Computed values

When a two-dimensional crystal of MoWSe4 (Pmma) (2-layer-thick film) is calculated with r2SCAN+rVV10, the ionization energy is 5.31 eV. We ran HSE06 on a sheet of HfSe2 (under -0.8% of biaxial strain in its plane) and found that its ionization energy is 5.85 eV. We ran PBEsol on the Cd2BaCTe(11-20) surface (P3m1) (8.8 Å thick layer) and found that its ionization energy is 3.91 eV. When a slab model of the (010) surface of CaF2 (calcium fluoride) (thickness ≈ 8 Å, Cl substituted for the outermost F) is calculated with LDA, the ionization energy is 7.01 eV. We ran HSE06 on the lonsdaleite germanium(10-10) surface (d_slab = 17.3 Å, hydrogen termination) (remark: doubtful: the step to a band edge, which was taken from another method's bands, may not hold here) and found that its ionization energy is 4.55 eV. We ran revPBE on the TiGe2O6(001) surface (C2) (11.6 Å thick layer) and found that its ionization energy is 8.09 eV. We ran LDA on a two-dimensional crystal of WMoS4 (Cm) (layer count 1) and found that its ionization energy is 6.06 eV. When the AlInN2(110) surface (I-42d) (8.3 Å thick layer) is calculated with PBE+rVV10L, the ionization energy is 5.28 eV. We ran PBEsol on the (11-20) surface plane of NaLaO2 (sodium lanthanum oxide) (R-3m) (5.5 Å thick layer) and found that its ionization energy is 3.38 eV. We ran PBEsol+D3 on a two-dimensional crystal of Al2SeS (R3m) (4-layer-thick film) (remark: doubtful) and found that its ionization energy is 5.53 eV. When the hexagonal gallium(III) phosphide(11-20) surface (3.8 Å thick layer) is calculated with PBEsol, the ionization energy is 5.80 eV. In the lab, GaP (F-43m) shows an ionisation energy of 6 eV (approximate). When the (001) surface of moganite (SiO2) (C2/c) (13.7 Å film) is calculated with PBEsol, the ionization energy is 6.75 eV. In the lab, SiO2 (amorphous) shows an ionisation energy of 9.4 eV.